DFT results

Q: What does r²SCAN+SOC give for the neutral Mo vacancy (site 5 of 8) in Mo₈P₅ (#6) (26-atom host supercell, Mo-rich regime) (remark: doubtful: it includes the strain energy of another functional's geometry)?
A: The defect formation enthalpy ΔH_f is 1.26 eV.

Q: What does DFT-PBEsol give for a (110) slab of delta-AlLiO₂ (film 5.5 angstroms in thickness)?
A: The VBM depth below vacuum is 5.97 eV.